Calculated properties

alpha-quartz SiO2 in P3221, interstitial Si, charge +1, spin 1/2, about C1 symmetry, nucleus: O with 2 Si at 1.59 to 1.60 Å, 3.29 Å from the atom with the most spin by hybrid DFT (HSE06) (remark: the state is in doubt) => ¹⁷O A_iso -21.4 MHz, oxygen-17 anisotropic hyperfine constant b, defined by A∥ = a + 2b -4.43 MHz, e²qQ/h for ¹⁷O -5.56 MHz, EFG asymmetry parameter η 0.16, atomic spin population (Voronoi partitioning) 0.026 electrons, Ns↑ − Ns↓ in the atom's PAW sphere 0.002 electrons